Computed values

revPBE+D3(BJ) predicts that a thin (010)-oriented layer of sodium hyperoxide (~8 Å thick, outermost O replaced by N) (remark: doubtful: the cell isn't fully relaxed) has a density of states within about 0.2 eV of the Fermi energy of 1.050 states/eV per atom.